Computed values

DFT (PBEsol) run on LuSc2F9 (Cmmm), neutral Lu interstitial, 24-atom cell finished: total magnetic moment per cell = 1 Bohr magnetons, largest local magnetic moment (spin contribution) = 0.137 Bohr magnetons
r2SCAN meta-GGA run on trigonal GaAlBAs3 (P3m1, no. 156), neutral Ga vacancy, 24-atom cell (remark: doubtful) finished: total magnetic moment per cell = 0.940 Bohr magnetons
DFT (PBE) run on Pb4S3Se (I4/mmm), As substituting for Se, 1 in 4 (remark: doubtful) finished: total magnetic moment per cell = 0.204 Bohr magnetons, largest local magnetic moment (spin contribution) = 0.037 Bohr magnetons
PBE+U run on pyrite FeS2 (Pa-3), P substituting for S, 12.5% P finished: total magnetic moment per cell = 6.963 Bohr magnetons, largest local magnetic moment (spin contribution) = 2.305 Bohr magnetons